amorphous In-Zn-O with In:Zn = 1:5, mean spectrum of 8 random O atoms, pristine structure from quench run 1, 1 eV line broadening, absolute energy scale set by the measured peak of ZnO
functional: LAK with a full core hole on r2SCAN geometries
remark: not checked against measurements; a learned potential made the glass
X-ray absorption cross section at the single peak of the oxygen K edge: 0.94 Mb

cubic diamond (carbon), (B(C)–O(C)) defect complex, most favourable atomic arrangement for each defect charge
functional: hybrid DFT (HSE06)
thermodynamic transition level ε(+1/0) relative to the valence band maximum at a hydrostatic volumetric strain of -1.5%: 1.362 eV
thermodynamic transition level ε(+1/0) relative to the valence band maximum at a hydrostatic volumetric strain of +1.5%: 1.272 eV
thermodynamic transition level +1/0 above the valence band edge for -2% biaxial strain on (001), in the most stable defect orientation: 1.208 eV
thermodynamic transition level +1/0 above the valence band edge for +2% biaxial strain on (001), in the most stable defect orientation: 0.921 eV
ε(+1/0) − E_VBM for the lowest-energy orientation under [110] uniaxial stress at -1% strain: 1.222 eV
ε(+1/0) − E_VBM for the lowest-energy orientation under [110] uniaxial stress at +1% strain: 1.142 eV

an O vacancy with added H near the interface of Al2O3 on As-terminated In0.5Ga0.5As(001), 2.8 Å into the amorphous Al2O3 from interface 1, the upper As-terminated (001) face of In0.5Ga0.5As against Al2O3
functional: hybrid DFT (HSE06)
remark: one site in one model; not checked against measurements
passivation reaction energy Er (products minus reactants) using H2 molecules as the reference, with the Fermi level halfway between the In0.5Ga0.5As band edges: -0.23 eV

hydroxylated monoclinic ZrO2(-111), with 4.5 bridging OH per nm², C atom (in C16H41HfN4; bonded to 3 H and C; one of 8 alike) of reacted Hf(NEt2)4 (turned into C16H41HfN4 (with H from the slab, on O)), coverage 0.56 per nm²
functional: HSE06 ΔSCF on r2SCAN+rVV10 geometries
remark: its lab check passed, but had no case like this; other products may be lower
C 1s core ionization energy (relative to the vacuum level of the surface with no adsorbate, calibrated using one experimental peak): 289.68 eV

one Cl atom on free-standing graphene with a divacancy whose 4 rim atoms are replaced by N, where it comes down on the surface
functional: RPBE-D3(0) on r2SCAN+rVV10 geometries
total magnetic moment μ_tot (spin contribution): 1 μ_B

the reaction Ni(CH3NC(CH3)NCH2)* → Ni* + CH3NC(CH3)NCH2* on Al-terminated Ni2Al3(10-11)
functional: harmonic transition-state theory on RPBE//rev-vdW-DF2
remark: the saddle has no imaginary mode on a rigid slab; a lower minimum than the products' lies just after the saddle
log10(k_rev/s⁻¹) at 300 °C, per site at unit coverages: 4.0

intermediate in the gas-phase ligand-exchange reaction WH3F3 + AlH3 → WH4F2 + AlH2F, in the singlet state, with the new bonds and those yet to be cleaved
functional: ωB97X-D3(BJ)
length of the W–F bond that is cleaved in the reaction: 2.16 angstrom
Mayer bond order of the reaction's scissile W–F bond: 0.30
length of the Al–H bond that is cleaved in the reaction: 1.75 angstrom
Mayer bond order of the reaction's scissile Al–H bond: 0.47
W–H distance (bond formed in the reaction): 1.93 angstrom
Mayer bond order of the W–H bond formed in the reaction: 0.39

Si_Hf substitutional defect near the interface of Hf0.5Zr0.5O2(100) in its orthorhombic phase on amorphous SiO2, 6-coordinated site (all O) in amorphous SiO2, 0.1 Å away from interface 1
functional: hybrid DFT (HSE06)
remark: one site in one model; shallow levels aren't counted; includes a wider rearrangement of the stack
most stable charge state for EF at the valence band maximum of orthorhombic Hf0.5Zr0.5O2: 0.00 e
favoured charge state with the Fermi level at the conduction band edge of orthorhombic Hf0.5Zr0.5O2: -2 e

gas-phase ligand-exchange reaction WOF4 + SiH2Cl2 → WH(O)F3 + SiHCl2F
functional: transition-state theory with Eckart tunneling on PBE0-D3(BJ)//ωB97X-D3(BJ) (ωB97X-V for some structures)
remark: not checked against measurements
log10 of the high-pressure-limit rate constant (cm³ molecule⁻¹ s⁻¹) at 100 °C: -25.3
log10 of the high-pressure-limit rate constant (cm³ molecule⁻¹ s⁻¹) at 200 °C: -23.1
log10 of the high-pressure-limit rate constant (cm³ molecule⁻¹ s⁻¹) at 300 °C: -21.6
log10 of the high-pressure-limit rate constant (cm³ molecule⁻¹ s⁻¹) at 400 °C: -20.6

amorphous Al2O3/amorphous In3GaZn2O8 heterostructure, Zn atom (bonded to 3 O at 1.99 to 2.12 Å and 1 Zn at 2.48 Å; 2.0 Å from the defect's centre; 7.3 Å into the amorphous In3GaZn2O8 from the other interface) at an O vacancy (charge 0; 6.8 Å into the amorphous In3GaZn2O8 from the interface) in a stack
functional: PBEsol ΔSCF on HSE06 geometries
remark: atoms' shifts narrowly missed their lab check; one small model of the interface; includes a wider rearrangement of the stack; atoms move off their sites
change in the same atom's Zn 2p binding energy on introducing the defect: -0.45 eV
initial-state component of the Zn 2p CLS vs. the same atom in the defect-free cell: 0.34 eV
final-state (screening) contribution to the Zn 2p binding energy shift relative to the same atom in the defect-free structure: -0.79 eV

4H-silicon carbide, (Al(Si)–Be(Si)) defect complex, 4H phase, S = 1/2 center at the Si h site and Si k site, net charge 0 e, local symmetry close to Cs
functional: PBEsol on HSE06 geometries
remark: the ground state is unsure; a mean over unlike nuclei or directions; may be spin-contaminated
N↑ − N↓ summed over all Al atoms: 0.00 electrons
N↑ − N↓ summed over all Be atoms: 0.05 electrons
N↑ − N↓ summed over all C atoms: 0.87 electrons
N↑ − N↓ summed over all Si atoms: 0.08 electrons

saddle point for O migration into the Ir(100) surface, between the most favorable on-surface site and the most favorable site in the first 2.15 Å below the surface, 1.7 O atoms/nm²
functional: rev-vdW-DF2
remark: the real surface reconstructs, unlike this one
maximum displacement of the host atoms: 0.79 angstrom
energy penalty for host lattice deformation: 2.72 eV

gaseous Ga(allyl)3, name: tris(allyl)gallium
functional: G0W0@ωB97X-D3(BJ)//ωB97X-D3(BJ)
IE of occupied level 1, numbered from the top with degenerate levels merged: 8.5 eV

zinc-blende GaP (F-43m), Mn on Ga's site, charge 0, spin 2, about C3v symmetry, nucleus: P with 3 Ga at 2.34 to 2.35 Å and 1 Mn at 2.40 Å, 2.4 Å from the atom with the most spin, mean of 3 alike
functional: hybrid DFT (HSE06)
remark: the isotropic part lacks core polarization
smallest-magnitude principal value of the ³¹P hyperfine tensor: -0.52 MHz
³¹P principal hyperfine coupling constant (intermediate in magnitude): -0.62 MHz
largest-magnitude eigenvalue of A(³¹P): -13.0 MHz

HfZrO4 (HZO) (Pc), (Al(Hf)–W(Hf)) defect complex, polar orthorhombic phase, Hf and Zr in alternate (001) planes, charge 0, spin 1/2, about C1 symmetry, nucleus: Zr with 7 O at 2.01 to 2.35 Å, 3.46 Å from the atom with the most spin
functional: hybrid DFT (HSE06)
remark: hardly checked against measurements for such a metal; the isotropic part is numerically unsure by about 3 MHz; the isotropic part lacks core polarization
isotropic component of the ⁹¹Zr hyperfine tensor: -10.6 MHz

gas-phase ligand exchange CoCl2 + Al(N(CH3)2)3 → Co(N(CH3)2)Cl + Al(N(CH3)2)2Cl
functional: ωB97X-D3(BJ)
transition-state entropy at 298 K and 1 bar (relative to the separated reactants, quartet path): -168.2 J/(mol K)
zero-point contribution to the transition-state enthalpy (relative to the separated reactants, quartet path): 7.6 kJ/mol

bare W(110), O atom (in C3NiO3; bonded to C) of the adsorbed product of the step Ni(CO)4 → Ni(CO)3* + CO*, coverage 0.88 per nm²
functional: r2SCAN ΔSCF on r2SCAN+rVV10 geometries
remark: not checked against measurements; the product may have lower forms; a charge-transfer final state, so the main line may lie higher
ΔBE(O 1s) vs. O bonded to C in Ni(CO)4(g) (adsorbate-free surface work function Φ added): -2.72 eV
O 1s BE shift due to final-state effects, referenced to O bound to C in Ni(CO)4 vapor (WF of the adsorbate-free surface added to the BE): -2.61 eV

reaction Ru(dmbd)(CO)3* → Ru(CH3C(CH2)C(CH2)CH2)(CO)3* + H* on Ru(10-15) precovered with 5.9 CO per nm², 1.69 nm² cell, dmbd: 2,3-dimethylbutadiene
functional: optB88-vdW//rev-vdW-DF2
remark: the same calculation in rev-vdW-DF2 missed its lab check on clean surfaces' barriers; the clean surface was searched harder than the layer
coverage-induced shift of the transition-state energy from its clean-surface value, both relative to the gas phase: 0.25 eV

initially bare rutile GeO2(110), after adsorbing 8.4 HF per nm², 1.07 nm² cell
functional: r2SCAN+rVV10
remark: sensitive to the slab's thickness
mean Bader charge before modification of surface Ge bonded to 1 F of the added atoms: 2.53 e
final-state mean Bader charge of surface germanium bonded to 1 added F: 2.64 e
avg. Ge-O back bond length, surface before modification, intact bonds, surface Ge with 1 added F: 1.852 angstrom
mean Ge–O back-bond length after modification, intact back bonds of surface Ge bonded to 1 added F: 1.894 angstrom

Co(0001) (clean surface), surface Co atom (bonded to 9 Co, and to 2 C and Ru of the adsorbate; 0.1 Å above the adsorbate-free surface's top heavy atom) beside intact adsorbed (benzene)(1,3-cyclohexadiene)ruthenium, coverage = 1.19/nm2
functional: r2SCAN on r2SCAN+rVV10 geometries
remark: partly dissociated, with a bond stretched by over 18%
Bader charge on Co in the ground state: 0.12 e
Bader charge of Co with the core hole (hole charge included): 0.03 e
spin magnetic moment localised on the cobalt site in the ground state (GS): 1.40 μ_B
local spin moment ms(Co) with the core hole present: 0.26 μ_B

amorphous In-Ga-O with In:Ga = 1:1, O atom (bonded to 1 In and 2 Ga; 3.46 Å from the defect) at an O vacancy with one H 2.5 Å away (charge -1; as H on metal; the missing O was bonded to 3 In; the metals nearest to the vacant site are In at 1.6 Å, In at 1.9 Å, In at 2.2 Å, Ga at 3.2 Å and In at 3.5 Å)
functional: DFT (r2SCAN)
remark: such values missed their lab check; a learned potential made the glass; metals trap two of the electrons, and in HSE06 such forms are almost never as stable as charge +1
¹⁷O quadrupolar coupling constant C_Q: 6.45 MHz
asymmetry parameter η of the electric field gradient tensor: 0.12

amorphous In-Ga-Zn-O (In:Ga:Zn = 2:1:2), In atom (bonded to 5 O; 2.57 Å from the defect) at an O vacancy holding two H (charge +2; as one H on metal and a hydroxyl; the missing O was bonded to 3 In and 1 Zn; nearest metals Zn at 1.9 Å, In at 2.1 Å, In at 2.2 Å, Ga at 3.7 Å and In at 3.8 Å)
functional: DFT (r2SCAN)
remark: not checked against measurements; a learned potential made the glass; without the cell's charged background, about 0.2 eV higher per unit of positive charge; with the core hole its sign may differ
initial-state ΔBE(In 1s) vs. the In mean in the defect-free film: 0.40 eV
change in the atom's initial-state In 1s binding energy on introducing the defect: 0.39 eV

a-SiO2 (4.1 OH/nm²), band of the Si-O stretch of OH bonded to Si (the lower in wavenumber of 2 such; one mode per cell) at the reacting site before the step O-SiHCl2* + H2O → O-SiHCl(OH)* + HCl (earlier: SiHCl3 binds at O-H and loses Cl as HCl), supercell cross-section 1.5 nm²
functional: r2SCAN+rVV10
remark: such values missed their lab check in r2SCAN+rVV10; one small patch, and a learned potential made the glass
harmonic frequency: 942 cm-1
harmonic vibrational frequency upon H-to-D isotopic substitution: 938 cm-1

Nb (niobium) (Im-3m), (Pd(Nb)–V(Nb)) defect complex, in the energetically most favorable arrangement on its migration route
functional: RPBE
remark: the same calculation in PBEsol missed its lab check
lowest principal elastic dipole moment (positive sign: defect expands the lattice): -11.9 eV
middle principal value of the elastic dipole tensor Pij (positive = expands the crystal): -11.9 eV
highest principal component of the elastic dipole tensor, P_max (positive for expansion of the host): -10.0 eV

adsorbate-free GaN(10-10), one impact of a neutral 15 eV Ar atom, θ = 0°, impact parameters 1.79 Å to the topmost N and 1.80 Å to Ga 0.3 Å below the top, T = 0 K, depth z positive into the slab from the highest host atom, z < 0 above it
functional: r2SCAN molecular dynamics
remark: one trajectory, not a mean
projectile kinetic energy Ek at time 63.2 fs: 1.53 eV
projectile kinetic energy Ek at time 79.8 fs: 3.57 eV
projectile kinetic energy Ek at time 93.9 fs: 4.13 eV
projectile kinetic energy Ek at time 107.9 fs: 4.23 eV
projectile kinetic energy Ek at time 121.9 fs: 4.23 eV

initially bare m-HfO2(-111) after adsorption of 5.3 HBr/nm², 1.31 nm^2 surface supercell
functional: r2SCAN+rVV10
remark: a rebuilt layer, which a real surface needn't reach
nbb,broken per simulation cell: 6

HfC (hafnium carbide) (Fm-3m), Sb diffusion by exchange with a vacancy, substitutional on the Hf site, paired with a Hf vacancy, chemical potentials limited by the elemental phases or spontaneous vacancy formation, competing compounds neglected
functional: optB86b-vdW on r2SCAN geometries
remark: the same calculation in r2SCAN missed its lab check; a lower path may be missing; diffusion in real samples may be far faster
Ea for diffusion, equilibrium cv, Hf-rich: 11.51 eV
Ea for diffusion, equilibrium cv, C-rich: 10.09 eV

amorphous Ga-Zn-O with Ga:Zn = 2:1, O atom (neighbours Ga at 1.86 Å (which has 5 O), Ga at 1.87 Å (5 O), Zn at 1.93 Å (4 O); 3.87 Å from the defect) at an O vacancy holding one H (charge +1; as H on metal; the missing O was bonded to 3 Ga; nearest metals Ga at 1.6 Å, Ga at 2.2 Å, Ga at 2.7 Å, Zn at 3.2 Å and Ga at 3.5 Å)
functional: LAK on r2SCAN geometries
remark: such values missed their lab check; a learned potential made the glass
¹⁷O quadrupolar coupling constant C_Q: 4.25 MHz
asymmetry parameter η of the electric field gradient tensor: 0.42

amorphous In-Zn-O with In:Zn = 1:3, Zn atom (with a share of the trapped electrons; neighbours O at 1.93 and 2.05 Å; nearest metal Zn at 2.37 Å; 1.65 Å from the defect) at an O vacancy with one H 3.2 Å away (charge -1; as H on metal; the missing O was bonded to 4 Zn; the metals nearest to the vacant site are Zn at 1.5 Å, Zn at 1.6 Å, Zn at 2.0 Å, Zn at 2.7 Å and Zn at 3.2 Å)
functional: HSE06 on r2SCAN geometries
remark: such values missed their lab check; a learned potential made the glass; it may ionize in a larger cell; metals trap two of the electrons, and in HSE06 such forms are almost never as stable as charge +1; the sign means little, as η is near 1
C_Q (e²qQ/h) of ⁶⁷Zn: 41.2 MHz
asymmetry parameter η of the electric field gradient tensor: 0.98

H/Si(100)-(2×1) with H-Si-Si-H dimers, etch step (*Si)2(*SiH)Si• + CH3Cl(g) → (*Si)2(*SiH)SiCl + CH3(g) (the dangling bond taking Cl from CH3Cl), supercell cross-section 1.18 nm²
functional: r2SCAN+rVV10
Si-Cl distance at the transition state (a bond that the reaction forms): 2.44 Å
scissile Cl–C bond length in the transition structure: 2.02 angstrom
lower-bound value of the transition structure's imaginary frequency: 339 cm-1

amorphous In-Zn-O with In:Zn = 2:1, O atom (neighbours Zn at 1.86 Å (which has 4 O), In at 2.09 Å (5 O), In at 2.09 Å (6 O)), pristine structure from quench run 6, 1 eV line broadening, absolute energy scale set by the measured peak of ZnO
functional: r2SCAN with a full core hole
remark: not checked against measurements; a learned potential made the glass
O K-edge XANES peak height (absolute cross section, peak 1 of 4): 0.93 Mb
X-ray absorption cross-section σ at the 2nd of 4 O K-edge peaks: 0.54 Mb
O K-edge XANES peak cross-section (peak 3 of 4): 0.60 Mb
absolute height of the 4th of 4 oxygen K-edge XAS peaks: 0.41 Mb

elementary step SiHCl3* → SiCl3* + H* over Ni/Si-terminated NiSi(111) with 7.8 Ni adatoms per nm², cell cross-section 1.16 nm^2
functional: harmonic transition-state theory on rev-vdW-DF2
remark: this method missed its lab check on clean surfaces' barriers; an adsorbed state may be short-lived; it may split as it lands; no saddle, as the path falls straight to the products; may be too fast, as any rise to the separated fragments isn't counted
log₁₀ of the forward rate constant kf (s⁻¹) at 200 °C: 11.4
log₁₀ of the forward rate constant kf (s⁻¹) at 300 °C: 11.6
log₁₀ of the forward rate constant kf (s⁻¹) at 400 °C: 11.7